formula, space group, system, theory, remark, result
cesium palladium sulfide (Cs2PdS2), Immm, -, r2SCAN+SOC, doubtful, average electron effective mass 1.46 mₑ
yttrium scandium indium nitride (Y3Sc2InN6), Cm, "P substitutional on N (next to 2 In, 3 Sc and 1 Y), substituted fraction x = 1/12", DFT-r2SCAN, -, "unit cell dimension a 17.50 Å; unit-cell parameter b 3.394 Å; cell length c 5.951 Å; doped-site bond distance d_avg, averaged over the 6 nearest neighbours 2.519 Å; atomic volume change ΔΩ/Ω0 5.063 %"